Computed values

formula & space group & case & theory & small-strain constrained modulus [GPa] \\
\hline
Ga$_2$O$_3$ & #12 & β-Ga₂O₃-type cell with a longest and b shortest, β = 104°, strain applied only perpendicular to the (100) planes, transverse dimensions held constant & r2SCAN meta-GGA & 241 \\
MoSi2 & I4/mmm & C11b structure, in uniaxial strain normal to (110), lateral lattice held & r2SCAN meta-GGA & 471 \\